Computed values

[DLPNO-CCSD(T)/CBS//B3LYP-D4 plus ωB97M-V/SMD solvation] H₃O⁺-assisted cleavage of the Al–N bond by HF in water for the Al(OH)₂(H₂O)-NHAl(OH)₂(H₂O) cluster model of AlN, with 3 extra waters treated explicitly, 1 mol L⁻¹ preassembled etchant, metal first coordinates the incoming group (remark: this method missed its lab check; includes the metal's uptake of water; the metal may hold too few waters; forms with a further bridge, which can be much lower, were left out): Gibbs energy of the reactant complex relative to the separated reactants (25 °C) = -72.5 kJ/mol, Gibbs energy of the first transition state relative to the separated reactants (Al-F forms and H transfer, 25 °C) = -11.0 kJ/mol, Gibbs energy of the intermediate relative to the separated reactants (with the bond whole and a new group other than water on the metal, 25 °C) = -106.5 kJ/mol, Gibbs energy of the second transition state relative to the separated reactants (Al-N breaks and H transfer, 25 °C) = -30.0 kJ/mol, Gibbs energy of the product complex relative to the separated reactants (25 °C) = -132.7 kJ/mol
[r²SCAN-D4/SMD//B3LYP-D4] aqueous cleavage of the In-O bond of In(OH)2(H2O)-OSn(OH)3 (a cluster model of an oxide of In, Ga, Zn or Sn, such as IGZO or ITO) by HF2⁻, 3 additional explicit water molecules, 1 M etchant, pathway in which the metal first binds the incoming group (remark: this method missed its lab check; includes the metal's uptake of water; the metal may hold too few waters; forms with a further bridge, which can be much lower, were left out): Gibbs energy of the reactant complex relative to the separated reactants (25 °C) = -85.9 kJ/mol, Gibbs energy of the first transition state relative to the separated reactants (In-F forms, 25 °C) = -59.4 kJ/mol, Gibbs energy of the first intermediate relative to the separated reactants (with the bond whole and a new group other than water on the metal, 25 °C) = -116.9 kJ/mol, Gibbs energy of the second transition state relative to the separated reactants (In-F forms, 25 °C) = -86.9 kJ/mol, Gibbs energy of the second intermediate relative to the separated reactants (with the bond whole and a new group other than water on the metal, 25 °C) = -119.6 kJ/mol, Gibbs energy of the product complex relative to the separated reactants (25 °C) = -91.3 kJ/mol
[LC-ωPBE-D3(BJ)/SMD//B3LYP-D4] H₃O⁺-assisted cleavage of the Ga–O bond by HF in water for the Ga(OH)₂(H₂O)-OGa(OH)₂(H₂O) cluster model of Ga₂O₃, with 3 extra waters treated explicitly, 1 mol L⁻¹ preassembled etchant, metal first coordinates the incoming group (remark: this method missed its lab check; includes the metal's uptake of water; the metal may hold too few waters; forms with a further bridge, which can be much lower, were left out): Gibbs energy of the reactant complex relative to the separated reactants (25 °C) = -31.1 kJ/mol, Gibbs energy of the first transition state relative to the separated reactants (Ga-F forms, 25 °C) = -7.7 kJ/mol, Gibbs energy of the intermediate relative to the separated reactants (with the bond whole and a new group other than water on the metal, 25 °C) = -75.6 kJ/mol, Gibbs energy of the second transition state relative to the separated reactants (Ga-O breaks and H transfer, 25 °C) = -26.2 kJ/mol, Gibbs energy of the product complex relative to the separated reactants (25 °C) = -41.4 kJ/mol
[PBE0-D3(BJ)/SMD//B3LYP-D4] attack of HF₂⁻, accompanied by NH₄⁺, that cleaves the Si–O bond of Si(OSiH₃)₃-OH (a molecular model of SiO₂) in water, 3 additional explicit water molecules, 1 M preassociated etchant, associative pathway (remark: this method missed its lab check): Gibbs energy of the reactant complex relative to the separated reactants (25 °C) = 21.8 kJ/mol, Gibbs energy of the first transition state relative to the separated reactants (Si-F forms, 25 °C) = 54.1 kJ/mol, Gibbs energy of the first intermediate relative to the separated reactants (adduct, 25 °C) = 41.3 kJ/mol, Gibbs energy of the second transition state relative to the separated reactants (H transfer, 25 °C) = 49.4 kJ/mol, Gibbs energy of the second intermediate relative to the separated reactants (adduct, 25 °C) = 37.5 kJ/mol, Gibbs energy of the third transition state relative to the separated reactants (Si-O breaks, 25 °C) = 55.5 kJ/mol
[ωB97M-V/SMD//B3LYP-D4] aqueous In-O scission with HF as the etching species (In(OH)F(H₂O)-OIn(OH)₂(H₂O) cluster for In₂O₃), 3 additional explicit water molecules, 1 M etchant, pathway in which the metal first binds the incoming group (remark: this method missed its lab check; includes the metal's uptake of water; the metal may hold too few waters; forms with a further bridge, which can be much lower, were left out): Gibbs energy of the reactant complex relative to the separated reactants (25 °C) = -61.9 kJ/mol, Gibbs energy of the first transition state relative to the separated reactants (In-F forms, 25 °C) = -43.0 kJ/mol, Gibbs energy of the intermediate relative to the separated reactants (with the bond whole and a new group other than water on the metal, 25 °C) = -95.3 kJ/mol, Gibbs energy of the second transition state relative to the separated reactants (In-O breaks, 25 °C) = -50.1 kJ/mol, Gibbs energy of the product complex relative to the separated reactants (25 °C) = -54.3 kJ/mol
[PBE0-D3(BJ)/SMD//B3LYP-D4] HF attack on cluster-modeled low-k organosilicate (Si(CH₃)(OH)₂-OH) in water with Si-O bond rupture, associative attack at 1 molar etchant, with 3 more water molecules included explicitly (remark: this method missed its lab check): Gibbs energy of the reactant complex relative to the separated reactants (25 °C) = 13.3 kJ/mol, Gibbs energy of the first transition state relative to the separated reactants (Si-F forms and H transfer, 25 °C) = 74.7 kJ/mol, Gibbs energy of the first intermediate relative to the separated reactants (adduct, 25 °C) = 66.7 kJ/mol, Gibbs energy of the second intermediate relative to the separated reactants (adduct, 25 °C) = 34.8 kJ/mol, Gibbs energy of the third intermediate relative to the separated reactants (adduct, 25 °C) = 34.7 kJ/mol, Gibbs energy of the product complex relative to the separated reactants (25 °C) = -6.3 kJ/mol
[r²SCAN-D4/SMD//B3LYP-D4] the aqueous cleavage of the Si-O bond of Si(OSiH3)2F-OSiH3 (a cluster model of SiO2) by H2F3⁻, 3 further explicit waters, etchant at 1 mol/L, associative path (remark: this method missed its lab check): Gibbs energy of the reactant complex relative to the separated reactants (25 °C) = 24.8 kJ/mol, Gibbs energy of the first transition state relative to the separated reactants (Si-F forms and H transfer, 25 °C) = 38.8 kJ/mol, Gibbs energy of the intermediate relative to the separated reactants (adduct, 25 °C) = 7.2 kJ/mol, Gibbs energy of the second transition state relative to the separated reactants (Si-O breaks and 2 H transfers, 25 °C) = 44.8 kJ/mol, Gibbs energy of the product complex relative to the separated reactants (25 °C) = -2.2 kJ/mol
[LC-ωPBE-D3(BJ)/SMD//B3LYP-D4] Si–Si scission by F⁻(aq) at SiF₂-Si in a Si(100) cluster model (edge site, H-terminated Si10 cage), associative attack at 1 molar etchant, with 3 more water molecules included explicitly (remark: this method missed its lab check): Gibbs energy of the reactant complex relative to the separated reactants (25 °C) = 36.0 kJ/mol, Gibbs energy of the first intermediate relative to the separated reactants (adduct, 25 °C) = -0.4 kJ/mol, Gibbs energy of the second transition state relative to the separated reactants (Si-O forms and Si-Si breaks, 25 °C) = 66.8 kJ/mol, Gibbs energy of the second intermediate relative to the separated reactants (with the bond broken and a new group on the center, 25 °C) = 49.8 kJ/mol, Gibbs energy of the third transition state relative to the separated reactants (H transfer, 25 °C) = 47.7 kJ/mol, Gibbs energy of the product complex relative to the separated reactants (25 °C) = -84.1 kJ/mol
[PBE0-D3(BJ)/SMD//B3LYP-D4] cleavage of the Ge–O bond by aqueous F⁻ in the Ge(OH)₂F-OGe(OH)₃ cluster model of GeO₂, associative attack at 1 molar etchant, with 3 more water molecules included explicitly (remark: this method missed its lab check): Gibbs energy of the reactant complex relative to the separated reactants (25 °C) = -7.3 kJ/mol, Gibbs energy of the first transition state relative to the separated reactants (Ge-F forms, 25 °C) = 8.5 kJ/mol, Gibbs energy of the first intermediate relative to the separated reactants (adduct, 25 °C) = -25.7 kJ/mol, Gibbs energy of the second transition state relative to the separated reactants (Ge-O forms, 25 °C) = 8.3 kJ/mol, Gibbs energy of the second intermediate relative to the separated reactants (adduct, 25 °C) = -1.8 kJ/mol, Gibbs energy of the third transition state relative to the separated reactants (2 H transfers, 25 °C) = 27.9 kJ/mol
[ωB97M-V/SMD//B3LYP-D4] aqueous cleavage of the Si-H bond of Si(SiH3)3-H (a cluster model of silicon) by HF with HCl, direct mechanism with no adduct intermediate, 3 additional explicit waters, preformed etchant complex at 1 mol/L (remark: this method missed its lab check): Gibbs energy of the reactant complex relative to the separated reactants (25 °C) = 28.6 kJ/mol, Gibbs energy of the transition state relative to the separated reactants (Si-F forms, Si-H breaks and 2 H transfers, 25 °C) = 97.9 kJ/mol, Gibbs energy of the product complex relative to the separated reactants (25 °C) = -42.7 kJ/mol
[PBE0-D3(BJ)/SMD//B3LYP-D4] aqueous Si-O scission with HF as the etching species (Si(OSiH₃)₂(OH)-OH cluster for SiO₂), associative attack at 1 molar etchant, with 3 more water molecules included explicitly (remark: this method missed its lab check): Gibbs energy of the reactant complex relative to the separated reactants (25 °C) = 12.5 kJ/mol, Gibbs energy of the first transition state relative to the separated reactants (Si-F forms and H transfer, 25 °C) = 57.4 kJ/mol, Gibbs energy of the first intermediate relative to the separated reactants (adduct, 25 °C) = 44.4 kJ/mol, Gibbs energy of the second transition state relative to the separated reactants (2 H transfers, 25 °C) = 54.8 kJ/mol, Gibbs energy of the second intermediate relative to the separated reactants (adduct, 25 °C) = 28.1 kJ/mol, Gibbs energy of the third transition state relative to the separated reactants (Si-O breaks, 25 °C) = 41.4 kJ/mol
[r²SCAN-D4/SMD//B3LYP-D4] reaction Si(SiH₃)F₂-SiH₃ + HF (Si-Si cleavage, aqueous, Si cluster model), associative attack at 1 molar etchant, with 4 more water molecules included explicitly (remark: this method missed its lab check): Gibbs energy of the reactant complex relative to the separated reactants (25 °C) = 22.4 kJ/mol, Gibbs energy of the first transition state relative to the separated reactants (Si-F forms and H transfer, 25 °C) = 22.8 kJ/mol, Gibbs energy of the intermediate relative to the separated reactants (adduct, 25 °C) = 9.5 kJ/mol, Gibbs energy of the second transition state relative to the separated reactants (Si-Si breaks and 2 H transfers, 25 °C) = 60.0 kJ/mol, Gibbs energy of the product complex relative to the separated reactants (25 °C) = -98.6 kJ/mol